With r²SCAN, we obtain for In2MgGe3Te2 in #5 a G of 21 GPa and an elastic modulus (E) of 53 GPa.